MACE-MPA-0 (machine-learned potential) run on Ti3Ru3Ir2PtSn3 in Imm2 finished: transverse speed of sound in a polycrystal = 2.670 km/s, elastic Debye temperature = 355.3 K